{"compound": "third transition state in the aqueous oxidation of the Si-H bond of Si(OH)-H on an edge of a ten-atom cage cut from silicon and capped with H, as on a (100) face (a cluster model of silicon) by H2O2 with HCl", "system": "3 further explicit waters, etchant at 1 mol/L, its parts already together, multistep oxidation; at this point: H-O forms, Si-H breaks, O-O breaks and 2 H transfers", "method": "B3LYP-D4/C-PCM", "d(Si–H) for the bond to the leaving group [Å]": 1.558, "magnitude of the imaginary frequency ν‡ [cm-1]": 477}
{"compound": "transition state for the insertion reaction SiH(CH₃)₃ + GeH₂ → CH₃Si(CH₃)₂GeH₃ in the gas phase", "system": "singlet pathway", "method": "ωB97X-D3(BJ)", "d(Si–H) of the breaking bond [Å]": 1.81, "MBO(Si–H) for the breaking bond": 0.36, "interatomic distance R(Si-Ge) of the incipient bond [Å]": 2.45, "Mayer bond order (MBO) of the Si–Ge bond being formed": 0.75, "interatomic distance R(Ge-H) of the incipient bond [Å]": 1.69, "Mayer bond order (MBO) of the Ge–H bond being formed": 0.59}